{"formula": "Hg2Zn2OF6", "sg": "Fd-3m", "case": "neutral antisite mercury on the zinc sublattice, pure-element reservoirs, 44-atom supercell", "xc": "HSE06", "remark": "doubtful: it includes the strain energy of another functional's geometry", "defect formation energy [eV]": 4.07}
{"formula": "SnSSe", "sg": "P3m1", "case": "neutral antisite selenium on the sulfur sublattice (site 3 of 4), pure-element reservoirs, 36-atom supercell", "xc": "PET-MAD-S 1.6+D3(BJ) (machine-learned potential)", "defect formation energy [eV]": 0.21}
{"formula": "ordered GeS0.25Se0.75", "sg": "Pc", "case": "neutral vacancy on the germanium sublattice (site 2 of 4), pure-element reservoirs, 32-atom supercell", "xc": "HSE06", "remark": "doubtful: it includes the strain energy of another functional's geometry", "defect formation energy [eV]": 1.31}
{"formula": "Hg2SnGeAs4", "sg": "I-4", "case": "neutral Ge vacancy, 32-atom cell, from the pure elements", "xc": "LDA", "remark": "doubtful: it includes the strain energy of another functional's geometry", "defect formation energy [eV]": 2.24}
{"formula": "BaCaGeS4", "sg": "P2_1/m", "case": "neutral antisite germanium on the calcium sublattice, pure-element reservoirs, 56-atom supercell", "xc": "LDA", "remark": "doubtful: it includes the strain energy of another functional's geometry", "defect formation energy [eV]": 4.25}
{"formula": "BaSe2O5", "sg": "C2/c", "case": "neutral Cu interstitial, 32-atom cell, from the pure elements", "xc": "vdW-DF-C09", "remark": "doubtful: it includes the strain energy of another functional's geometry", "defect formation energy [eV]": 1.25}
{"formula": "Ru3IrCu2Al6", "sg": "P4/mmm", "case": "neutral oxygen interstitial, pure-element reservoirs, 48-atom supercell", "xc": "vdW-DF-cx", "remark": "doubtful: it includes the strain energy of another functional's geometry", "defect formation energy [eV]": -2.21}
{"formula": "Rb2NaLiTe2", "sg": "P-4m2", "case": "neutral vacancy on the tellurium sublattice, pure-element reservoirs, 24-atom supercell", "xc": "r2SCAN", "defect formation energy [eV]": 4.32}
{"formula": "ordered Zr3In0.75Ga0.25", "sg": "P4/mmm", "case": "neutral vacancy on the indium sublattice (site 2 of 2), pure-element reservoirs, 32-atom supercell", "xc": "HSE06", "remark": "doubtful: it includes the strain energy of another functional's geometry", "defect formation energy [eV]": 4.04}
{"formula": "Zr2Ti4MoN7", "sg": "P-1", "case": "neutral N vacancy (next to 2 Mo and 4 Ti), 42-atom cell, from the pure elements", "xc": "LDA", "remark": "doubtful: it includes the strain energy of another functional's geometry", "defect formation energy [eV]": 2.31}
{"formula": "In8Te4Se3S", "sg": "P3m1", "case": "neutral antisite selenium on the tellurium sublattice (site 4 of 4), pure-element reservoirs, 48-atom supercell", "xc": "rVV10", "defect formation energy [eV]": -0.43}
{"formula": "Zr3RhGa5", "sg": "P31m", "case": "neutral vacancy on the gallium sublattice (9-fold site), pure-element reservoirs, 27-atom supercell", "xc": "r2SCAN", "defect formation energy [eV]": 1.71}